Calculations on the reaction Si-N + H2 → Si-H + H-N of one molecule with one Si-N bond in SiN:H (Si-rich, amorphous, H content 13 at.%, model Si52N56H16) (bond selected as typical, Si–N distance 1.75 Å, first shell of 4 N for the attacked Si and 3 Si for the leaving N, Si–N–Si angles involving the bond 125°, 127°) with r²SCAN on r²SCAN+rVV10 geometries (remark: barely checked against measurements; the glass is a bond-switching model; other bonds change too; probably about 0.2 eV too low, to judge by coupled cluster on molecules; the highest of 2 saddles; a higher saddle may lie on the way) yield a transition-state energy relative to the gas-phase molecule and pristine glass of 2.74 eV and a barrier to reaction from the molecule's energetically most favourable state beside the bond of 2.77 eV.